| Crystal | Symmetry | Case | Method | Lowest optical phonon at the zone centre (negative if imaginary) [cm⁻¹] |
|---|---|---|---|---|
| CdSnTe<sub>2</sub> | P3m1, #156 | -1.5% (0001) biaxial strain | rVV10 | 13.95 |